crystal, system, method, remark, result
adsorbate-free Pt(111), "C atom (in C3NiO3; bonded to O and Ni) of the adsorbed product of the step Ni(CO)4 → Ni(CO)3* + CO*, adsorbate coverage of 0.94 per nm²", r²SCAN ΔSCF on r²SCAN+rVV10 geometries, "its lab check passed, but had no case like this; the program warned about the relaxation's electronic state; the product may have lower forms", C 1s core-level binding energy relative to EF (calibrated against one experimental peak) 286.07 eV
"bare cubic TaN(100), distorted", "C atom (bonded to H and 2 C; one of 2 alike) of intact adsorbed CoCp2, coverage 0.65 per nm²", RPBE ΔSCF on r²SCAN+rVV10 geometries, "its lab check passed, but had no case like this; the thin slab distorts; the surface is metastable, as it has a lower form; partly dissociated, with a bond stretched by over 18%; the slab is probably too thin, so it may be 0.4 eV off", C 1s core-level binding energy relative to EF (calibrated against one experimental peak) 284.45 eV
p(2×2) asymmetric-dimer reconstruction of clean Ge(100), "C atom (in CH2; bonded to 2 H, and to 2 Ge of the surface) of reacted CH2 (inserted into a surface Ge-Ge bond), adsorbate coverage of 0.78 per nm²", PBEsol ΔSCF on r²SCAN+rVV10 geometries, other products may be lower, "C 1s binding energy (referenced to the vacuum level of the adsorbate-free surface, calibrated to one measured line) 288.40 eV"
"Si₀.₅Ge₀.₅(100) with Si–OH and Ge–H on every dimer, alternating sides along the dimer row", "C atom (in C2H4; bonded to 2 H and C, and to Si of the surface) of reacted C2H4 (inserted into a surface Ge-Si bond), adsorbate coverage of 0.82 per nm²", HSE06 ΔSCF on r²SCAN+rVV10 geometries, one random arrangement of the alloy; other products may be lower, "C 1s binding energy (referenced to the vacuum level of the adsorbate-free surface, calibrated to one measured line) 288.47 eV"
adsorbate-free Ru(0001), "C atom (bonded to 3 H and Zn; one of 2 alike) of intact adsorbed ZnMe2, adsorbate coverage of 0.99 per nm²", r²SCAN ΔSCF on r²SCAN+rVV10 geometries, "its lab check passed, but had no case like this; at best metastable, as a reacted form is lower", C 1s core-level binding energy relative to EF (calibrated against one experimental peak) 283.23 eV
α-cristobalite SiO2(101) with 4.9 single silanols per nm², "C atom (in a molecule with no bond to the surface; bonded to 3 H and O; one of 3 alike) of intact adsorbed SiMe(OMe)3, coverage 0.61 per nm²", r²SCAN ΔSCF on r²SCAN+rVV10 geometries, "its lab check passed, but had no case like this", "C 1s binding energy (referenced to the vacuum level of the adsorbate-free surface, calibrated to one measured line) 292.58 eV"
"TiN(111) covered by 2/3 ML O + 1/3 ML OH, both on the N sites that continue the bulk lattice", "C atom (in C2H5Zn; bonded to 3 H and C) of the adsorbed product of the step O-H* + ZnEt2 → O-ZnEt* + C2H6, adsorbate coverage of 1.08 per nm²", r²SCAN ΔSCF on r²SCAN+rVV10 geometries, "its lab check passed, but had no case like this; an idealized termination; the product may have lower forms; the hole is probably overscreened in this small cell", C 1s core-level binding energy relative to EF (calibrated against one experimental peak) 285.69 eV
Cu₂O(111) (clean surface), "C atom (in C6H16NSi; bonded to 3 H and C; one of 4 alike) of reacted SiH3(NiPr2) (split into C6H16NSi (on Cu and O) and H (on Cu)), adsorbate coverage of 0.81 per nm²", r²SCAN ΔSCF on r²SCAN+rVV10 geometries, "its lab check passed, but had no case like this; another termination may be more stable; the surface is metastable, as it has a lower form; includes a rearrangement of the slab; other products may be lower", "C 1s binding energy (referenced to the vacuum level of the adsorbate-free surface, calibrated to one measured line) 290.09 eV"
bare monoclinic HfO2(001), "C atom (in C6H15O3Si; bonded to 2 H, O and C; C-O 1.45 Å, C-C 1.51 Å; one of 2 alike) of reacted Si(OEt)4 (split into C6H15O3Si (on Hf and O) and C2H5O (on Hf)), coverage 0.95 per nm²", r²SCAN ΔSCF on r²SCAN+rVV10 geometries, "its lab check passed, but had no case like this; the surface is metastable, as it has a lower form; other products may be lower", "C 1s binding energy (referenced to the vacuum level of the adsorbate-free surface, calibrated to one measured line) 292.68 eV"
adsorbate-free Mo(110), "C atom (bonded to H, 2 C and Ni, and to Mo of the surface; one of 2 alike) of intact adsorbed NiCp2, adsorbate coverage of 0.89 per nm²", PBEsol ΔSCF on r²SCAN+rVV10 geometries, "its lab check passed, but had no case like this; partly dissociated, with a bond stretched by over 18%; at best metastable, as a reacted form is lower", C 1s core-level binding energy relative to EF (calibrated against one experimental peak) 284.29 eV
hydroxylated MgO(111) substrate with 13.1 × 10¹⁴ bridging OH groups/cm², "C atom (in C5H7O2, which has no bond to the surface; bonded to 3 H and C; one of 2 alike) of reacted acetylacetone (enol) (split into C5H7O2 (with no bond to the surface) and H (on O)), adsorbate coverage of 1.09 per nm²", HSE06 ΔSCF on r²SCAN+rVV10 geometries, other products may be lower, "C 1s binding energy (referenced to the vacuum level of the adsorbate-free surface, calibrated to one measured line) 288.68 eV"
pristine α-Al₂O₃(0001), "C atom (bonded to 2 H and O, and to O of the surface) of intact adsorbed HCHO, adsorbate coverage of 0.73 per nm²", PBEsol ΔSCF on r²SCAN+rVV10 geometries, -, "C 1s binding energy (referenced to the vacuum level of the adsorbate-free surface, calibrated to one measured line) 292.22 eV"
bare Ta(110), "C atom (bonded to H and 2 C, and to 2 Ta of the surface) of intact adsorbed acetylacetone (enol), coverage 0.81 per nm²", RPBE ΔSCF on r²SCAN+rVV10 geometries, "its lab check passed, but had no case like this", C 1s core-level binding energy relative to EF (calibrated against one experimental peak) 284.29 eV
adsorbate-free Co(0001), "C atom (bonded to H and 2 C, and to 2 Co of the surface; one of 2 alike) of intact adsorbed RuCp2, adsorbate coverage of 1.19 per nm²", r²SCAN ΔSCF on r²SCAN+rVV10 geometries, "its lab check passed, but had no case like this; partly dissociated, with a bond stretched by over 18%; at best metastable, as a reacted form is lower", C 1s core-level binding energy relative to EF (calibrated against one experimental peak) 284.26 eV
pristine (101̄0)-oriented slab of wurtzite-phase ZnO, "C atom (in C5H7O2; bonded to 3 H and C; one of 2 alike) of reacted acetylacetone (enol) (split into C5H7O2 (on Zn) and H (on O)), adsorbate coverage of 0.75 per nm²", HSE06 ΔSCF on r²SCAN+rVV10 geometries, other products may be lower, "C 1s binding energy (referenced to the vacuum level of the adsorbate-free surface, calibrated to one measured line) 290.36 eV"
surface-hydroxylated m-ZrO₂(1̄11) (4.5 OH_br/nm²), "C atom (bonded to 3 H and C; C-C 1.53 Å) of intact adsorbed AlEt3, adsorbate coverage of 0.75 per nm²", r²SCAN ΔSCF on r²SCAN+rVV10 geometries, "its lab check passed, but had no case like this; a bond of the surface opens", "C 1s binding energy (referenced to the vacuum level of the adsorbate-free surface, calibrated to one measured line) 289.28 eV"
bare RuAl(110), "C atom (bonded to H and 2 C, and to Ru of the surface; one of 4 alike) of intact adsorbed (benzene)(1,3-cyclohexadiene)ruthenium, coverage 1.00 per nm²", RPBE ΔSCF on r²SCAN+rVV10 geometries, "its lab check passed, but had no case like this; partly dissociated, with a bond stretched by over 18%; at best metastable, as a reacted form is lower", C 1s core-level binding energy relative to EF (calibrated against one experimental peak) 283.98 eV
adsorbate-free Cu(111), "C atom (bonded to 3 C and As) of intact adsorbed AsH2(tBu), adsorbate coverage of 1.14 per nm²", r²SCAN ΔSCF on r²SCAN+rVV10 geometries, "its lab check passed, but had no case like this; the hole is probably overscreened in this small cell", C 1s core-level binding energy relative to EF (calibrated against one experimental peak) 285.14 eV
adsorbate-free β-Si₃N₄(0001), "C atom (bonded to O and Mo, and to N of the surface; one of 2 alike) of intact adsorbed Mo(CO)6, adsorbate coverage of 0.67 per nm²", r²SCAN ΔSCF on r²SCAN+rVV10 geometries, "its lab check passed, but had no case like this; the surface is metastable, as it has a lower form; at best metastable, as a reacted form is lower; less sure, as electrons probably drifted into a level that the hole pulls down", "C 1s binding energy (referenced to the vacuum level of the adsorbate-free surface, calibrated to one measured line) 292.46 eV"
GaN(101̄0) (clean surface), "C atom (in C3H7O; bonded to 3 H and C; C-C 1.53 Å) of reacted iPrOH (split into C3H7O (on Ga) and H (on N)), adsorbate coverage of 1.01 per nm²", PBEsol ΔSCF on r²SCAN+rVV10 geometries, "its lab check passed, but had no case like this; other products may be lower", "C 1s binding energy (referenced to the vacuum level of the adsorbate-free surface, calibrated to one measured line) 289.30 eV"
GaAs(110) (clean surface), "C atom (in C4H10Ga; bonded to 2 H, C and Ga; one of 2 alike) of reacted GaEt3 (split into C4H10Ga (on As) and C2H5 (on Ga)), adsorbate coverage of 0.74 per nm²", HSE06 ΔSCF on r²SCAN+rVV10 geometries, "its lab check passed, but had no case like this; other products may be lower", "C 1s binding energy (referenced to the vacuum level of the adsorbate-free surface, calibrated to one measured line) 288.83 eV"
amorphous Ta₂O₅ with a surface OH density of 4.7 nm⁻², "C atom (in CH3Al; bonded to 3 H and Al) of the adsorbed product of the step O-H* + O-AlMe2* → (O)2AlMe* + CH4 (earlier: AlMe3 monomer binds at O-H and loses Me as CH4), adsorbate coverage of 0.79 per nm²", HSE06 ΔSCF on r²SCAN+rVV10 geometries, "its lab check passed, but had no case like this; one small patch, and a learned potential made the glass; the surface is metastable, as it has a lower form; the product may have lower forms", "C 1s binding energy (referenced to the vacuum level of the adsorbate-free surface, calibrated to one measured line) 288.26 eV"
4H-SiC slab with a bare (112̄0) face, "surface C atom (bonded to 3 Si, and to C of the adsorbate; level with the adsorbate-free surface's top heavy atom) beside intact adsorbed pyridine, adsorbate coverage of 0.93 per nm²", PBEsol ΔSCF on r²SCAN+rVV10 geometries, -, "C 1s binding energy (referenced to the vacuum level of the adsorbate-free surface, calibrated to one measured line) 288.68 eV; EB(C 1s) − EB(substrate C 1s) 0.58 eV"
AlN(101̄0) (clean surface), "C atom (in C5H2F5O2; bonded to 3 F and C) of reacted hexafluoroacetylacetone (enol) (split into C5H2F5O2 (on Al and N) and F (on Al)), adsorbate coverage of 1.08 per nm²", HSE06 ΔSCF on r²SCAN+rVV10 geometries, "its lab check passed, but had no case like this; other products may be lower; less sure, as electrons probably drifted into a level that the hole pulls down", "C 1s binding energy (referenced to the vacuum level of the adsorbate-free surface, calibrated to one measured line) 297.66 eV"
clean NiSi(010) surface (indexed in Pnma with b as the shortest axis), "C atom (bonded to 2 H and 2 C) of intact adsorbed CpH, adsorbate coverage of 0.89 per nm²", RPBE ΔSCF on r²SCAN+rVV10 geometries, "its lab check passed, but had no case like this; the thin slab distorts; the surface is metastable, as it has a lower form", C 1s core-level binding energy relative to EF (calibrated against one experimental peak) 284.49 eV
bare Al(111), "C atom (in C6H5CoO; bonded to O and Co) of the adsorbed product of the step CoCp(CO)2 → Co(C5H5)(CO)* + CO*, coverage 0.91 per nm²", PBEsol ΔSCF on r²SCAN+rVV10 geometries, "its lab check passed, but had no case like this; the product may have lower forms", C 1s core-level binding energy relative to EF (calibrated against one experimental peak) 286.43 eV
bare anatase TiO2(101), "C atom (bonded to 3 H and C) of intact adsorbed EtOH, coverage 0.86 per nm²", r²SCAN ΔSCF on r²SCAN+rVV10 geometries, -, "C 1s binding energy (referenced to the vacuum level of the adsorbate-free surface, calibrated to one measured line) 290.41 eV"
bare zinc-blende ZnS(110), "C atom (bonded to H, N and C; one of 2 alike) of intact adsorbed pyridine, coverage 0.82 per nm²", r²SCAN ΔSCF on r²SCAN+rVV10 geometries, "its lab check passed, but had no case like this; less sure, as electrons probably drifted into a level that the hole pulls down", "C 1s binding energy (referenced to the vacuum level of the adsorbate-free surface, calibrated to one measured line) 291.53 eV"
bare Pd(111), "C atom (in C2H5Ga; bonded to 2 H, C and Ga) of reacted GaEt3 (split into C2H5Ga (on Pd) and 2 × C2H5 (on Pd)), coverage 0.95 per nm²", r²SCAN ΔSCF on r²SCAN+rVV10 geometries, "its lab check passed, but had no case like this; other products may be lower", C 1s core-level binding energy relative to EF (calibrated against one experimental peak) 283.74 eV
adsorbate-free W(110), "C atom (in C8H24N4Ta; bonded to 3 H and N; one of 8 alike) of the adsorbed product of the step Ta(NMe2)5 → Ta(NMe2)4* + NMe2*, adsorbate coverage of 0.88 per nm²", PBEsol ΔSCF on r²SCAN+rVV10 geometries, "its lab check passed, but had no case like this; the product may have lower forms", C 1s core-level binding energy relative to EF (calibrated against one experimental peak) 285.66 eV
"Si(100)-(2×1) with two F atoms per dimer, one at each end", "C atom (in C2H6N; bonded to 3 H and N; one of 2 alike) of reacted ZrCp(NMe2)3 (split into C9H17FN2Zr (with F from the slab, on F) and C2H6N (on Si)), adsorbate coverage of 0.85 per nm²", r²SCAN ΔSCF on r²SCAN+rVV10 geometries, "its lab check passed, but had no case like this; other products may be lower", "C 1s binding energy (referenced to the vacuum level of the adsorbate-free surface, calibrated to one measured line) 291.02 eV"